First-principles data

We ran r2SCAN with spin-orbit coupling, self-consistent on YFeOs (Cmcm) and found that its MAE per unit volume K in r2SCAN with self-consistent spin-orbit coupling is 3.72 MJ/m³ and its MCA energy per magnetic atom calculated self-consistently with r²SCAN is 1.211 meV.
We ran r2SCAN with spin-orbit coupling, self-consistent on Cr₃FeTe₆ (P-31c) and found that its MAE per unit volume K in r2SCAN with self-consistent spin-orbit coupling is 4.00 MJ/m³ and its MCA energy per magnetic atom calculated self-consistently with r²SCAN is 1.570 meV.